We ran r2SCAN on F on O's site in ZnInGaO4 (R3m) (on the 3a site with 1 Ga + 3 Zn neighbours at a mean 1.98 Å) and found that its F–Zn nearest-neighbour bond length for charge +1 is 2.13 Å and its distance of the F atom from the lattice site, charge +1 is 0.11 Å. We ran r2SCAN on an interstitial F atom (F$_{i}$) in wurtzite zinc oxide and found that its F–Zn nearest-neighbour bond length for charge 0 is 1.95 Å.